Computed values

SiH(CH3)3 adsorbed on Mo(110) precovered with 10.7 F per nm², 1.12 nm² cell by RPBE//rev-vdW-DF2 (remark: the same calculation in rev-vdW-DF2 missed its lab check on clean surfaces; the layer rearranges into a higher form than its reference, and a lower one may exist; the layer has a lower arrangement that the search missed) => adsorption energy E_ads (negative = bound) -0.30 eV
shorted MIM capacitor with Ni(001) electrodes and a tetragonal (P42/nmc) ZrO2(100) dielectric, film of 8 cation layers held to the polar phase's cell, pseudocubic indexing, 4-fold axis in-plane and aligned with the polar phase's long axis, face-centred cubic Ni in-plane strained to the film, abrupt, single domain by HSE06 band edges on the r²SCAN+rVV10 line-up (remark: this method missed its lab check) => mean electron SBH of the two contacts 1.42 eV, hole barrier height averaged over both interfaces 4.34 eV
beta-gallium oxide (space group C2/m, No. 12), As at the O position (AsO), at the 4i position with 3 Ga nearest neighbours, average bond length 1.87 Å, under the growth conditions giving the lowest formation energy, Δμ(As) = 0 eV, Δμ(O) = -2.88 eV vs. the elemental references by r²SCAN with HSE06 band edges (remark: an unsure finite-size correction; not checked against measurements) => formation energy at the VBM for charge state +7 -7.49 eV
silicon (Si), Te–Au defect pair (TeSi–AuSi), global-minimum configuration found for each charge state by hybrid DFT (HSE06) => variation in defect formation energy with Fermi level at the top of the valence band, charge state -1, isotropic volume change of -1.5% 147 meV, variation in defect formation energy with Fermi level at the top of the valence band, charge state -1, isotropic volume change of +1.5% -144 meV, ΔE_form (-1% strain, uniaxial stress ∥ [110], q = -1, E_F at VBM, most stable orientation) -25 meV, ΔE_form (+1% strain, uniaxial stress ∥ [110], q = -1, E_F at VBM, most stable orientation) -105 meV
borophosphosilicate glass with a 3:2:14 molar ratio of boron to phosphorus to silicon (model composition Si28B6P4O75), reaction Si-O + CH3OH → Si-OCH3 + H-O of one molecule with one Si-O bond, at one typical 1.62 Å bond of the attacked SiO4 unit, leaving O shared by 2 Si with a bond angle of 143°, product-state values by r²SCAN+rVV10 (remark: the glass is a bond-switching model) => r(Si_attacked–O_leaving) 3.59 Å, distance between the attacked Si and the O of the molecule 1.63 Å, O–H distance (O from the molecule, H the transferred atom) 2.28 Å, r(leaving O···transferred H) 0.96 Å
adsorbate-free Ge(100) with buckled Ge-Ge dimers in a p(2×2) arrangement, S atom (bonded to 2 C) of intact adsorbed thiophene, surface concentration Γ = 0.78 nm⁻² by r²SCAN ΔSCF on r²SCAN+rVV10 geometries (remark: not checked against measurements; less sure, as electrons probably drifted into a level that the hole pulls down) => core-level S 2p3/2 binding-energy shift (relative to S bonded to 2 C in gaseous thiophene) -2.37 eV, final-state (screening) part of the S 2p3/2 shift (relative to S bonded to 2 C in gaseous thiophene) -2.45 eV
luzonite-type Ga0.75Al0.25As, Ru in an interstitial position (Ru_i), ordered alloy, under the most favorable growth conditions for the defect, Δμ_Ru = -0.6 eV relative to the elemental phase by r²SCAN with HSE06 band edges (remark: a lower state may be missing; not checked against measurements) => formation energy at the VBM for charge state +2 2.26 eV, formation energy at the VBM for charge state +1 2.62 eV, formation energy at the VBM for charge state 0 3.30 eV, formation energy at the VBM for charge state -1 5.22 eV, formation energy at the VBM for charge state -2 6.80 eV, defect formation enthalpy with the Fermi energy at midgap 3.30 eV
iridium (Ir) (space group Fm-3m, No. 225), Cu_Ir + N_i defect complex, pair at 1.83 Å in a cell of 108 lattice sites, no bridging host atoms, 3 Ir in the first shell of N by DFT (r2SCAN) => change in total relaxation volume on association of the two defects -1.3 Å^3, greatest distance moved by a host atom 0.21 Å, partial charge on copper from Bader analysis 0.52 e, shortest Cu-Ir interatomic distance 2.56 Å, Cu off-site displacement 0.24 Å, partial charge on nitrogen from Bader analysis -0.86 e
a-SiO2 surface at a coverage of 4.1 OH/nm², band of the C-C stretch of CH3 bonded to C (mixed with the N-C stretch of CH3 bonded to N; N-C stretch of CH2 bonded to C and N; the higher in wavenumber of 2 such; one mode per cell) at the reacting site after the step O-H* + (O)2Hf(NEtMe)2* → (O)3Hf(NEtMe)* + HNEtMe (earlier: Hf(NEtMe)4 binds at O-H and loses NEtMe as HNEtMe, then the grafted group loses NEtMe as HNEtMe to another O-H), 1.5 nm² surface cell by rev-vdW-DF2 (remark: one small patch, and a learned potential made the glass; the product may have lower forms) => average interatomic distance in the bonds that stretch 1.528 Å
the aqueous cleavage of the Si-O bond of Si(NH2)3-OSiH3 (a cluster model of silicon oxynitride) by two HF, 3 further explicit waters, etchant at 1 mol/L, its parts already together, associative path by ωB97M-V/SMD//B3LYP-D4 (remark: this method missed its lab check; the change with temperature is unreliable; probably overstates the barrier, as another protonated group would leave first) => largest free energy barrier at 80 °C measured from the reactants or any preceding minimum 75.9 kJ/mol, common logarithm of the transition-state theory (TST) rate per bond per second with 1 molar pre-associated etchant at 80 °C 1.6
4H-silicon carbide, Ru in an interstitial position (Ru_i), 4H polytype, charge -1, spin 1/2, about C1 symmetry, nucleus: Ru with 4 C at 2.00 to 2.17 Å and 6 Si at 2.16 to 2.48 Å, part of the defect and with the most spin by DD-PBE0 on HSE06 geometries => site spin magnetisation (Voronoi-cell integration) 0.325 electrons
aqueous cleavage of the Ge-Si bond of Ge(OH)2-Si on an edge of a ten-atom cage cut from silicon and capped with H, as on a (100) face, with Si elsewhere (a cluster model of SiGe) by HF2⁻, 3 additional explicit water molecules, 1 M etchant, associative mechanism by ωB97M-V/SMD//B3LYP-D4 (remark: this method missed its lab check; ωB97M-V's barriers for Ge and SiGe are far above those from measured etch rates) => largest free energy barrier at 25 °C measured from the reactants or any preceding minimum 122.3 kJ/mol, common logarithm of the transition-state theory (TST) rate per bond per second in 1 molar etchant at 25 °C -8.6, log10 of the bimolecular Eyring rate constant per bond (L mol⁻¹ s⁻¹, 25 °C, dilute limit) -8.6